Computed values

formula; symmetry; system; theory; remark; result
Cs3LiTi7O16; P1; Ba-for-Cs substitution, Wyckoff site 1a, x = 0.69, y = 0.32, z = 1.02; DD-RSH-CAM; further charges may be stable; donor ionization energy (0/+1) 1.48 eV
NiAuGa; C2/m; 197Au Mössbauer parameters; r²SCAN; -; "quadrupole splitting (QS) at the Au site -1.96 mm/s; electric field gradient Vzz at Au -18.1 ×10²¹ V/m²; quadrupole asymmetry parameter for gold 0.35"